Calculated properties

compound & space group & case & theory & remark & total spin moment per cell [μ_B] & max. atomic spin moment m$_{s}$ [μ_B] \\
\hline
Ag$_{2}$VAsO$_{6}$ & P$\bar{1}$ & $\mathrm{Ge_{As}}$ defect, sublattice concentration 1/4 & PBEsol & doubtful: the moment doesn't fit the electron count, so bands are partly filled on this k-mesh & 0.570 & 0.081 \\
Cs$_{2}$CrHg$_{2}$Br$_{4}$ (cesium chromium mercury bromide) & I4/mmm & $\mathrm{Cd_{Hg}}$ defect, sublattice concentration 1/8 & r2SCAN & - & 16 & 3.627 \\
tetragonal SrTiO3 & I4/mcm & neutral H interstitial, 40-atom cell & PBEsol & doubtful & 0.354 & 0.046 \\
high-pressure clinoenstatite (magnesium metasilicate) & C2/c & $\mathrm{C_{O}}$ defect (4-fold site), dopant: C, 4.17% & AM05 & - & 2 & 1.266 \\